Simulation summary

Task: estimate the PBEsol+DMFT result for the (001) surface of Co6Cu (C2/m) (7.3 Å film).
Answer: largest persistent d-electron local moment in the paramagnet 1.247 μB, instantaneous d-shell moment (maximum over sites) 1.752 μB and quasi-particle mass in units of the bare band mass 3.092

Task: estimate the PBEsol+DMFT result for dittmarite-type KH2MnPO5 (remark: not the ground state).
Answer: largest persistent d-electron local moment in the paramagnet 4.870 μB and instantaneous d-shell moment (maximum over sites) 4.883 μB

Task: estimate the PBEsol+DMFT result for tetragonal RbMnAs (No. 129).
Answer: largest persistent d-electron local moment in the paramagnet 3.327 μB and instantaneous d-shell moment (maximum over sites) 3.535 μB

Task: estimate the PBEsol+DMFT result for Ga_Si in rhombohedral Co3Al3Si (No. 166) (1 in 4).
Answer: largest persistent d-electron local moment in the paramagnet 0.235 μB and instantaneous d-shell moment (maximum over sites) 1.312 μB

Q: What does PBEsol+DMFT give for the (100) surface of MnNi4Ge (C2/m) (7.5 Å film)?
A: The largest persistent d-electron local moment in the paramagnet is 3.369 μB and the instantaneous d-shell moment (maximum over sites) is 3.557 μB.

Q: What does PBEsol+DMFT give for trigonal RbMoTeO6 (No. 149)?
A: The largest persistent d-electron local moment in the paramagnet is 0.393 μB, the instantaneous d-shell moment (maximum over sites) is 1.596 μB and the quasi-particle mass in units of the bare band mass is 1.637.

Q: What does PBEsol+DMFT give for Ti_Nb (site 1 of 2) in orthorhombic HfNb3C4 (No. 65) (1 in 12)?
A: The largest persistent d-electron local moment in the paramagnet is 0.075 μB and the instantaneous d-shell moment (maximum over sites) is 1.651 μB.

Q: What does PBEsol+DMFT give for tetragonal MnRu3In4Sn4 (No. 75)?
A: The largest persistent d-electron local moment in the paramagnet is 2.872 μB and the instantaneous d-shell moment (maximum over sites) is 3.175 μB.

Q: What does PBEsol+DMFT give for Hf_V in tetragonal TaVPt6 (No. 123) (1 in 4)?
A: The largest persistent d-electron local moment in the paramagnet is 2.449 μB and the instantaneous d-shell moment (maximum over sites) is 2.784 μB.

Task: estimate the PBEsol+DMFT result for the (001) face of monoclinic CoRuP2 (No. 11) (11.5 Å film).
Answer: largest persistent d-electron local moment in the paramagnet 0.122 μB, instantaneous d-shell moment (maximum over sites) 1.462 μB and quasi-particle mass in units of the bare band mass 1.181

Q: What does PBEsol+DMFT give for cubic MgTl2CoF6 (No. 225)?
A: The largest persistent d-electron local moment in the paramagnet is 2.931 μB and the instantaneous d-shell moment (maximum over sites) is 2.943 μB.

Task: estimate the PBEsol+DMFT result for the (110) surface of CrRuIrGa (F-43m) (4.2 Å film) (remark: not the ground state).
Answer: largest persistent d-electron local moment in the paramagnet 0.923 μB, instantaneous d-shell moment (maximum over sites) 2.207 μB and quasi-particle mass in units of the bare band mass 1.552

Q: What does PBEsol+DMFT give for C_N in tetragonal CaNiN (No. 131) (1 in 8)?
A: The largest persistent d-electron local moment in the paramagnet is 0.180 μB and the instantaneous d-shell moment (maximum over sites) is 1.031 μB.

Task: estimate the PBEsol+DMFT result for N_B in AlB2-type MoB2 (12.5% N).
Answer: largest persistent d-electron local moment in the paramagnet 0.112 μB and instantaneous d-shell moment (maximum over sites) 1.745 μB

Task: estimate the PBEsol+DMFT result for neutral V_Co in tetragonal Nb2RhCo (No. 123) (32-atom cell).
Answer: largest persistent d-electron local moment in the paramagnet 0.288 μB and instantaneous d-shell moment (maximum over sites) 1.745 μB

Task: estimate the PBEsol+DMFT result for Mn_Ta in tetragonal TaP (No. 109) (10% Mn).
Answer: largest persistent d-electron local moment in the paramagnet 2.158 μB and instantaneous d-shell moment (maximum over sites) 2.886 μB

Task: estimate the PBEsol+DMFT result for rhombohedral NiSe (No. 166).
Answer: largest persistent d-electron local moment in the paramagnet 0.094 μB and instantaneous d-shell moment (maximum over sites) 1.069 μB

Q: What does PBEsol+DMFT give for the (100) face of monoclinic CoNi4Cu5 (No. 12) (12.4 Å film)?
A: The largest persistent d-electron local moment in the paramagnet is 1.305 μB, the instantaneous d-shell moment (maximum over sites) is 1.723 μB and the quasi-particle mass in units of the bare band mass is 2.958.

Task: estimate the PBEsol+DMFT result for the (100) surface of BaIrRhB2 (I-4m2) (3.9 Å film).
Answer: largest persistent d-electron local moment in the paramagnet 0.018 μB, instantaneous d-shell moment (maximum over sites) 1.157 μB and quasi-particle mass in units of the bare band mass 1.021

Q: What does PBEsol+DMFT give for neutral v_F (site 2 of 2) in monoclinic RbH4VO2F4 (No. 15) (24-atom cell)?
A: The largest persistent d-electron local moment in the paramagnet is 2.958 μB and the instantaneous d-shell moment (maximum over sites) is 3.008 μB.

Task: estimate the PBEsol+DMFT result for Sb_Cr in hexagonal BaCrS3 (No. 194) (1 in 6).
Answer: largest persistent d-electron local moment in the paramagnet 2.152 μB and instantaneous d-shell moment (maximum over sites) 2.650 μB

Task: estimate the PBEsol+DMFT result for VFeSb (P63/mmc).
Answer: largest persistent d-electron local moment in the paramagnet 0.903 μB and instantaneous d-shell moment (maximum over sites) 2.126 μB

Task: estimate the PBEsol+DMFT result for the (010) face of monoclinic PtNi2Cu3 (No. 8) (3.9 Å film).
Answer: largest persistent d-electron local moment in the paramagnet 0.764 μB, instantaneous d-shell moment (maximum over sites) 1.039 μB and quasi-particle mass in units of the bare band mass 3.010

Q: What does PBEsol+DMFT give for monoclinic TaNbVO6 (No. 8)?
A: The largest persistent d-electron local moment in the paramagnet is 2.956 μB and the instantaneous d-shell moment (maximum over sites) is 3.022 μB.